DFT results

RuW₂Se₄ (P1̄), (001) face, 13.4 Å thick film / r2SCAN meta-GGA / ionization potential (IP) 5.2 eV
ordered MgS₀.₅Te₀.₅ (I4̄2d), (110) face, 8.6 Å thick film / DFT (PBEsol) / ionization potential (IP) 5.9 eV
BiIrO₄ (P2₁/c), (001) face, 3.7 Å thick film / vdW-DF-cx / ionization potential (IP) 5.3 eV
pseudobrookite TiSc₂O₅, (001) face, 20.0 Å thick film / r2SCAN meta-GGA / ionization potential (IP) 7.6 eV
SnPS3 (R-3), sheet, 2 layers / rev-vdW-DF2 / ionization potential (IP) 5.9 eV
CaP4 (P21/c), (010) surface, 12.9 Å film / BLYP / ionization potential (IP) 4.2 eV
SnPbMgSe₃ (P3m1), (112̄0) face, 4.1 Å thick film / TASK / ionization potential (IP) 5.2 eV
MnGeCl₄ (C2/m), sheet, 2L / r2SCAN+rVV10 / ionization potential (IP) 6.9 eV
In4AlN2As3 (R3m), (11-20) surface, 7.8 Å film / r2SCAN meta-GGA / ionization potential (IP) 5.2 eV
ordered CaSe₀.₈Te₀.₂ (I4/m), (001) face, 6.0 Å thick film / HSE06 hybrid DFT / ionization potential (IP) 5.5 eV
ordered LiTe₀.₅S₁.₅ (P2₁/c), (001) face, 7.7 Å thick film / DFT (PBEsol) / ionization potential (IP) 5.6 eV
BiAuSr (P6₃mc), (112̄0) face, 7.2 Å thick film / mTASK / ionization potential (IP) 3.2 eV